Calculated properties

the study of adsorption in HSE06 (starting from r²SCAN+rVV10's structures) gives the (112) surface of BaHgSe2 in I4/mcm a HSE06 adsorption energy of O of 1.75 eV, a HSE06 adsorption energy of S of 0.82 eV and a difference in adsorption energies (O minus S) at the HSE06 level of 0.93 eV.

the study of adsorption in HSE06 (starting from r²SCAN's structures) gives a (010)-oriented orthorhombic YPbSnGe surface in Cmcm a HSE06 adsorption energy of O of 1.47 eV.

the study of adsorption in HSE06 (starting from r²SCAN+rVV10's structures) gives a (102)-oriented stannite Cu<sub>2</sub>CdSnS<sub>4</sub> surface a HSE06 adsorption energy of O of 2.65 eV, a HSE06 adsorption energy of S of 0.63 eV and a difference in adsorption energies (O minus S) at the HSE06 level of 2.02 eV.

the study of adsorption in HSE06 (starting from r²SCAN's structures) predicts that a (001)-oriented tetragonal Sc<sub>3</sub>Sb<sub>2</sub> surface in P4/nmm has a HSE06 adsorption energy of O of -0.37 eV.

the study of adsorption in HSE06 (starting from r²SCAN's structures) predicts that the (001) surface of Sc2SiAs in I41/amd has a HSE06 adsorption energy of O of 0.31 eV.

the study of adsorption in HSE06 (starting from r²SCAN's structures) gives a (11-1)-oriented monoclinic AgAuSe surface in C2/m a HSE06 adsorption energy of O of 2.85 eV.

the study of adsorption in HSE06 (starting from r²SCAN+rVV10's structures) predicts that a (114)-oriented tetragonal ordered Hg<sub>0.25</sub>Cd<sub>0.5</sub>Zn<sub>0.25</sub>Te surface in P-4m2 has a HSE06 adsorption energy of O of 2.05 eV, a HSE06 adsorption energy of S of 0.71 eV and a difference in adsorption energies (O minus S) at the HSE06 level of 1.33 eV.

the study of adsorption in HSE06 (starting from r²SCAN's structures) predicts that a (120)-oriented orthorhombic ordered Sr<sub>0.5</sub>Ca<sub>1.5</sub>Ge<sub>0.5</sub>Si<sub>0.5</sub> surface in Pmn2<sub>1</sub> (remark: at this coverage) has a HSE06 adsorption energy of O of -2.12 eV.

the study of adsorption in HSE06 (starting from r²SCAN+rVV10's structures) predicts that a (230)-oriented orthorhombic ordered Cd<sub>0.75</sub>Zn<sub>0.25</sub>Te<sub>0.5</sub>Se<sub>0.5</sub> surface in Pmn2<sub>1</sub> has a HSE06 adsorption energy of O of 2.10 eV, a HSE06 adsorption energy of S of 0.82 eV and a difference in adsorption energies (O minus S) at the HSE06 level of 1.28 eV.

the study of adsorption in HSE06 (starting from r²SCAN's structures) predicts that the (100) surface of CuAsSe in Pbcn has a HSE06 adsorption energy of O of 1.40 eV, a HSE06 adsorption energy of S of 0.74 eV and a difference in adsorption energies (O minus S) at the HSE06 level of 0.67 eV.

the study of adsorption in HSE06 (starting from r²SCAN's structures) predicts that a (0001)-oriented rhombohedral Ta<sub>3</sub>V<sub>6</sub>Hg<sub>2</sub>B<sub>16</sub> surface in R-3m has a HSE06 adsorption energy of O of 2.58 eV.

the study of adsorption in HSE06 (starting from r²SCAN's structures) predicts that the (110) surface of Y2C3 in I-43d has a HSE06 adsorption energy of O of -2.85 eV.

the study of adsorption in HSE06 (starting from r²SCAN's structures) predicts that the (100) surface of Ni12Zn4N3 in Im-3m has a HSE06 adsorption energy of O of -0.04 eV.

the study of adsorption in HSE06 (starting from r²SCAN's structures) gives a (-111)-oriented triclinic CoNi<sub>7</sub>Si<sub>8</sub> surface in P-1 a HSE06 adsorption energy of O of -1.52 eV.

the study of adsorption in HSE06 (starting from r²SCAN's structures) gives a (112)-oriented tetragonal YAu<sub>3</sub> surface in I4/mmm a HSE06 adsorption energy of O of 0.56 eV.

the study of adsorption in HSE06 (starting from r²SCAN's structures) predicts that a (010)-oriented orthorhombic Zn<sub>15</sub>PdTe<sub>15</sub> surface in Pmn2<sub>1</sub> has a HSE06 adsorption energy of O of 2.04 eV, a HSE06 adsorption energy of S of 0.41 eV and a difference in adsorption energies (O minus S) at the HSE06 level of 1.63 eV.

the study of adsorption in HSE06 (starting from r²SCAN+rVV10's structures) predicts that the (110) surface of Ba4SnAs4 in P42/nmc has a HSE06 adsorption energy of O of 0.27 eV, a HSE06 adsorption energy of S of -0.89 eV and a difference in adsorption energies (O minus S) at the HSE06 level of 1.16 eV.

the study of adsorption in HSE06 (starting from r²SCAN+rVV10's structures) gives a (010)-oriented wurtzite-kesterite Ag<sub>2</sub>ZnSnS<sub>4</sub> surface a HSE06 adsorption energy of O of 2.43 eV, a HSE06 adsorption energy of S of 1.07 eV and a difference in adsorption energies (O minus S) at the HSE06 level of 1.37 eV.

the study of adsorption in HSE06 (starting from r²SCAN's structures) predicts that a (100)-oriented cubic RuSeS surface in P2<sub>1</sub>3 has a HSE06 adsorption energy of O of 1.57 eV, a HSE06 adsorption energy of S of 0.78 eV and a difference in adsorption energies (O minus S) at the HSE06 level of 0.79 eV.

the study of adsorption in HSE06 (starting from r²SCAN's structures) predicts that a (001)-oriented tetragonal Mg<sub>2</sub>Cr<sub>8</sub>Ir<sub>4</sub>Pd<sub>9</sub>Ag surface in P4/mmm has a HSE06 adsorption energy of O of 0.52 eV.

the study of adsorption in HSE06 (starting from r²SCAN's structures) predicts that a (102)-oriented tetragonal ordered Sn<sub>0.25</sub>Ge<sub>0.5</sub>Si<sub>0.25</sub> surface in I-42d has a HSE06 adsorption energy of O of -0.44 eV, a HSE06 adsorption energy of S of -0.53 eV and a difference in adsorption energies (O minus S) at the HSE06 level of 0.09 eV.

the study of adsorption in HSE06 (starting from r²SCAN's structures) predicts that the (101) surface of Cu4AgAu3 in I4/mmm has a HSE06 adsorption energy of O of 1.77 eV.

the study of adsorption in HSE06 (starting from r²SCAN's structures) gives a (001)-oriented tetragonal TaAg<sub>6</sub>Al<sub>2</sub> surface in P4/nmm a HSE06 adsorption energy of O of 1.49 eV.

the study of adsorption in HSE06 (starting from r²SCAN+rVV10's structures) predicts that the (010) surface of Zn2TiSnN4 in Pmn21 has a HSE06 adsorption energy of O of 2.12 eV, a HSE06 adsorption energy of S of 0.23 eV and a difference in adsorption energies (O minus S) at the HSE06 level of 1.89 eV.

the study of adsorption in HSE06 (starting from r²SCAN+rVV10's structures) gives a (100)-oriented tetragonal ordered MgSn<sub>0.5</sub>Si<sub>0.5</sub>As<sub>2</sub> surface in I-4 a HSE06 adsorption energy of O of -0.50 eV, a HSE06 adsorption energy of S of -1.31 eV and a difference in adsorption energies (O minus S) at the HSE06 level of 0.81 eV.

the study of adsorption in HSE06 (starting from r²SCAN's structures) gives a (100)-oriented rock-salt ScSb surface (slab: large) a HSE06 adsorption energy of O of -0.02 eV.

the study of adsorption in HSE06 (starting from r²SCAN's structures) predicts that a (0001)-oriented hexagonal KTiW<sub>3</sub>Si<sub>8</sub>N<sub>16</sub> surface in P-6m2 has a HSE06 adsorption energy of O of 3.10 eV.

the study of adsorption in HSE06 (starting from r²SCAN+rVV10's structures) gives a (102)-oriented tetragonal CuCd<sub>2</sub>GaTe<sub>4</sub> surface in I-42m a HSE06 adsorption energy of O of 1.71 eV, a HSE06 adsorption energy of S of 0.63 eV and a difference in adsorption energies (O minus S) at the HSE06 level of 1.08 eV.

the study of adsorption in HSE06 (starting from r²SCAN's structures) gives a (110)-oriented monoclinic Ba<sub>2</sub>C<sub>3</sub> surface in C2/m a HSE06 adsorption energy of O of -0.50 eV, a HSE06 adsorption energy of S of -1.68 eV and a difference in adsorption energies (O minus S) at the HSE06 level of 1.18 eV.

the study of adsorption in HSE06 (starting from r²SCAN's structures) predicts that a (0001)-oriented rhombohedral NaHf<sub>3</sub>TaC<sub>3</sub>Se<sub>2</sub> surface in R3m (remark: on one of two sides that nearly tie) has a HSE06 adsorption energy of O of 1.98 eV.